First-principles data

Formula  System  Functional  Remark  In 3d BE shift vs. mean In BE of the defect-free film [eV]
amorphous InGaZnO4  In atom (with a share of the trapped electrons; neighbours O at 2.07 and 2.19 Å; nearest metal Zn at 2.67 Å; 1.97 Å from the defect) at an O vacancy holding one H (charge -1; as H on metal; the missing O was bonded to 3 In and 1 Zn; nearest metals Zn at 1.6 Å, In at 2.0 Å, In at 2.3 Å, In at 2.5 Å and Ga at 3.6 Å)  HSE06 ΔSCF on r2SCAN geometries  not checked against measurements; a learned potential made the glass; metals trap two of the electrons, and in HSE06 such forms are almost never as stable as charge +1; without the cell's charged background, about 0.2 eV higher per unit of positive charge  -0.12
amorphous mixed oxide of indium, gallium and zinc in the atomic proportions 3:1:2  In atom (with a share of the trapped electrons; neighbours O at 2.13, 2.14 and 2.26 Å; nearest metal Zn at 2.57 Å; 2.4 Å from the defect) at interstitial H (charge -1; as a hydroxyl; nearest metals In at 2.4 Å, In at 2.5 Å, Ga at 2.6 Å, Zn at 2.7 Å and Zn at 2.8 Å)  LAK ΔSCF on r2SCAN geometries  not checked against measurements; a learned potential made the glass; metals trap two of the electrons, and in HSE06 such forms are almost never as stable as charge +1; without the cell's charged background, about 0.2 eV higher per unit of positive charge  -0.21